LaO6ScY2 (#146) by DFT-PBE => bulk modulus B 134 GPa
B2 AuLu, (001) in-plane biaxial strain of +2% by WC (remark: doubtful: the k-mesh, or the interpolation on it, may be too coarse) => DOS within ~0.2 eV of E_F 0.488 states/eV per atom